DFT results

Within HSE06, a (110)-oriented tetragonal Fe3Co2Pd surface (P4/mmm) (d_slab = 5.8 Å) is found to have a net magnetic moment μ of 2.2 μB/atom. Within GGA-PBEsol, a (001)-oriented tetragonal Fe2Al3 surface (I4/mmm) (d_slab = 14.2 Å) is found to have a net magnetic moment μ of 0.0 μB/atom. a (11-20)-oriented rhombohedral NiGeO3 surface (R-3) (d_slab = 9.9 Å) was studied in HSE03, where its net magnetic moment μ equals 0.4 μB/atom. Within HSE06, a (110)-oriented tetragonal CoPt4 surface (I4/m) (d_slab = 8.6 Å) is found to have a net magnetic moment μ of 0.8 μB/atom. Within HISS, a (101)-oriented tetragonal MnFe2F8 surface (I-42m) (d_slab = 8.7 Å) (remark: not the ground state) is found to have a net magnetic moment μ of 1.4 μB/atom. Within vdW-DF2, the (110) surface of TaRu2Fe (Fm-3m) (8.6 Å film) is found to have a net magnetic moment μ of 1.0 μB/atom. Within r²SCAN, a (001) film of La5P4As (about 11 Å thick ({110} on the underlying cubic axes), with Nd for the outermost La) is found to have a net magnetic moment μ of 0.6 μB/atom. Within r²SCAN, trigonal RuAgCu2 (P3m1) (remark: doubtful) is found to have a net magnetic moment μ of 0.3 μB/atom. Within r²SCAN, a (001)-oriented cubic CmAs surface (Fm-3m) (d_slab = 11.6 Å) is found to have a net magnetic moment μ of 3.5 μB/atom. Within GGA-PBEsol, the (100) surface of VGe2 (I4/mmm) (8.1 Å film) is found to have a net magnetic moment μ of 0.2 μB/atom. a (100)-oriented tetragonal ZrMnGe2 surface (P4/nmm) (d_slab = 11.2 Å) was studied in LDA, where its net magnetic moment μ equals 0.7 μB/atom. Within HSE06, a (100)-oriented orthorhombic Ti2VO6 surface (Pnnm) (d_slab = 4.7 Å) is found to have a net magnetic moment μ of 0.1 μB/atom. monoclinic FePt (C2/m) was studied in OFR2, where its net magnetic moment μ equals 1.6 μB/atom. Experiment gives FePt (L1_0, P4/mmm) a saturation moment per atom of 1.7 μB (approximate value, magnetometry). Within N12, a (110)-oriented tetragonal SnMoO4 surface (I41md) (d_slab = 4.7 Å) (remark: not the ground state) is found to have a net magnetic moment μ of 0.0 μB/atom. Within HSE06, tetragonal ErAu4 (I4/m) is found to have a net magnetic moment μ of 0.5 μB/atom. a (100)-oriented tetragonal Fe7Si surface (I4/mmm) (d_slab = 5.9 Å) was studied in r²SCAN, where its net magnetic moment μ equals 2.2 μB/atom. Within MS0, tetragonal Nb10FeCo (I4/mmm) is found to have a net magnetic moment μ of 0.1 μB/atom. a (11-20)-oriented rhombohedral Cr2AlC surface (R-3m) (d_slab = 5.6 Å) was studied in GGA-PBEsol, where its net magnetic moment μ equals 0.8 μB/atom. Rh4Co (I4/mmm) was studied in r²SCAN, where its net magnetic moment μ equals 0.6 μB/atom. a (010)-oriented orthorhombic MnRhP surface (Pnma) (d_slab = 5.4 Å) was studied in r²SCAN, where its net magnetic moment μ equals 1.3 μB/atom. TaTi2O6 (P42/mnm) was studied in mTASK, where its net magnetic moment μ equals 0.1 μB/atom. Within WC, a (10-10)-oriented trigonal Sr2Ni3 surface (P-3m1) (d_slab = 7.0 Å) is found to have a net magnetic moment μ of 0.2 μB/atom. a (110)-oriented tetragonal Zr4VCN4 surface (I4mm) (d_slab = 4.5 Å) was studied in HSE06, where its net magnetic moment μ equals 0.2 μB/atom. a (11-20)-oriented rhombohedral RbRuF6 surface (R-3m) (d_slab = 11.7 Å) was studied in GGA-PBEsol, where its net magnetic moment μ equals 0.4 μB/atom. Within GGA-PBEsol, hexagonal FeB4 (P63/mmc) is found to have a net magnetic moment μ of 0.1 μB/atom. Ti6Al2C (Fm-3m) was studied in LDA, where its net magnetic moment μ equals 0.2 μB/atom. Within HISS, monoclinic K2PuCl6 (C2/m) is found to have a net magnetic moment μ of 0.4 μB/atom. Within r²SCAN, a (10-10)-oriented hexagonal Sc2Fe3Si surface (P63/mmc) (d_slab = 12.7 Å) is found to have a net magnetic moment μ of 1.0 μB/atom. Within GGA-PBEsol, tetragonal Ta2MnRu (P4/mmm) is found to have a net magnetic moment μ of 0.0 μB/atom. A (10-10) film of CrPdP (about 11 Å thick, with W for the outermost Cr) was studied in r²SCAN, where its net magnetic moment μ equals 0.6 μB/atom. tetragonal ErSF (P4/nmm) was studied in PBEsol+U (remark: not the ground state), where its net magnetic moment μ equals 1.0 μB/atom. The (10-10) surface of UIrAl (P-62m) (17.7 Å film) was studied in GGA-PBEsol, where its net magnetic moment μ equals 0.6 μB/atom.